{"formula": "orthorhombic GaRhZr", "sg": "Pnma", "xc": "r2SCAN meta-GGA", "absorption cross section per unit volume of a small sphere in water from 400 to 700 nm [μm²/μm³]": 13, "absorption cross section per unit volume of a small sphere in water from 700 to 1350 nm [μm²/μm³]": 4.5}
{"formula": "monoclinic Br6CeSb", "sg": "C2/m", "xc": "r2SCAN+rVV10", "shortest Sb–Br distance [Å]": 2.79, "shortest Ce–Br distance [Å]": 2.89}
{"formula": "orthorhombic Ru3Sc2Ta", "sg": "Cmmm", "xc": "r2SCAN meta-GGA", "reflectance (λ = 450 nm) [%]": 50, "reflectance (λ = 550 nm) [%]": 51, "reflectance (λ = 633 nm) [%]": 53, "reflectance (λ = 650 nm) [%]": 54}
{"formula": "orthorhombic Ca3Ga9Ge2", "sg": "Immm", "xc": "r2SCAN meta-GGA", "cell volume per atom [Å^3/atom]": 20}
{"formula": "trigonal Ga4In2O9", "sg": "P-3c1", "xc": "r2SCAN meta-GGA", "n(Ga 4p) per atom summed over filled states": 0.7, "centroid of the occupied Ga 4p PDOS (E_VBM = 0) [eV]": -3.25, "n(O 2p) per atom summed over filled states": 4.9, "centroid of the occupied O 2p PDOS (E_VBM = 0) [eV]": -2.07}
{"formula": "tetragonal CuPd4Y5", "sg": "P4/mmm", "xc": "r2SCAN meta-GGA", "ε′(633 nm)": -6.4, "ε″(633 nm)": 8.0}
{"formula": "Mg4TeSe3", "sg": "R3m", "xc": "r2SCAN+rVV10", "electron DOS mass mde [m₀]": 0.22, "effective density of states at the conduction band edge at 300 K [cm^-3]": 2.5e+18, "energy separation to the next conduction band [eV]": 1.16, "hole effective mass [m₀]": 1.0, "hole DOS effective mass [m₀]": 2.6, "effective density of states for holes at T = 300 K [cm^-3]": 1e+20}
{"formula": "cubic CInYb3", "sg": "Pm-3m", "xc": "r2SCAN meta-GGA", "ε′(633 nm)": 4.1, "ε″(633 nm)": 11}
{"formula": "MgRhP", "sg": "P-62m", "xc": "r2SCAN meta-GGA", "reflectance (λ = 450 nm) [%]": 36, "reflectance (λ = 550 nm) [%]": 46, "reflectance (λ = 633 nm) [%]": 55, "reflectance (λ = 650 nm) [%]": 56}
{"formula": "tetragonal AsS2SiZr2", "sg": "P-4m2", "xc": "r2SCAN meta-GGA", "dip position in the reflection spectrum [nm]": 660, "reflectance R(λ_dip) [%]": 39}
{"formula": "hexagonal cadmium(II) telluride (CdTe)", "sg": "P6_3/m", "experiment": "CdTe (zincblende, F-43m): hole mass 0.63 m_e (300 K)", "xc": "r2SCAN+rVV10", "electron DOS mass mde [m₀]": 0.15, "effective density of states at the conduction band edge at 300 K [cm^-3]": 1.4e+18, "energy separation to the next conduction band [eV]": 0.76, "hole effective mass [m₀]": 0.51, "hole DOS effective mass [m₀]": 0.79, "effective density of states for holes at T = 300 K [cm^-3]": 1.8e+19}
{"formula": "orthorhombic InMgScZr", "sg": "Pmmm", "xc": "r2SCAN meta-GGA", "resistivity–mean free path product along the worst axis [×10⁻¹⁶ Ω m²]": 54.8}